C$_{10}$H$_{12}$MnN$_6$O$_2$Se$_2$ [P2$_1$/c]
functional: HSE06
calculated VBM–CBM gap: 3.3 eV

silver bismuth tungsten oxide (AgBiW$_2$O$_8$) [I-4]
functional: r²SCAN
calculated VBM–CBM gap: 2.8 eV